| formula | space group | theory | r2SCAN band gap with spin-orbit coupling [eV] |
|---|---|---|---|
| Sc$_{3}$BSe$_{6}$ | Cmc2$_{1}$ | r2SCAN + spin-orbit coupling | 1.28 |